Within r2SCAN, Ti6TaRh5 (106) [P4/mmm, #123] is found to have a work function of 4.33 eV.

Within r2SCAN, the (10-1) surface of CaMg2NiGe3 [C2/m] (no spin) is found to have a work function of 3.32 eV.

Within r2SCAN, Y5Au2 (312) [C2/c, #15] is found to have a work function of 3.15 eV.

NaCl-type dysprosium monoselenide (100) was studied in r2SCAN, where its work function equals 2.72 eV.

Fe2NiB (130) [I-4, #82] was studied in r2SCAN, where its work function equals 4.28 eV.

Within r2SCAN, Hf4GaN2 (10-11) [P6_3/mmc, #194] is found to have a work function of 3.81 eV.

Nd4SbTe3 (100) [I4/mmm, #139] was studied in r2SCAN, where its work function equals 3.15 eV.

SrGaSn (10-12) [P6_3/mmc, #194] was studied in r2SCAN, where its work function equals 3.68 eV.

Within r2SCAN, the (20-21) surface of CaCu5-type YCu5 [P6/mmm] is found to have a work function of 3.81 eV.

The (102) surface of MnIrSi [Pnma] was studied in r2SCAN, where its work function equals 4.44 eV.

Nb4Co4Si7 (310) [I4/mmm, #139] (no spin) was studied in r2SCAN, where its work function equals 4.60 eV.

Ta6O (11-2) [C2/m, #12] was studied in r2SCAN, where its work function equals 3.62 eV.

Within r2SCAN, Ta2Ru (001) [I4/mmm, #139] is found to have a work function of 3.60 eV.

The (010) surface of CuRuO4 [Pnc2] was studied in r2SCAN, where its work function equals 6.27 eV.

Within r2SCAN, Pd5Ag4 (110) [I4/mmm, #139] is found to have a work function of 4.67 eV.

Within r2SCAN+rVV10, Ni5Cu2Sb (116) [I4/mmm, #139] (no spin) is found to have a work function of 4.82 eV.